Calculated properties

formula, symmetry, functional, calculated band gap [eV]
SrRhTeO6, P312, hybrid DFT (HSE06), 1.82
monoclinic AgCdAlTe₃, "Cm, No. 8", DD-r2SCANH with spin-orbit coupling, 1.46
cubic MgB₁₂ (magnesium dodecaboride), "Fm3̄m, No. 225", DFT (r2SCAN), 0.56
tetragonal Y₂Hf₂O₅S₂, "I4/mmm, No. 139", DFT (r2SCAN), 2.98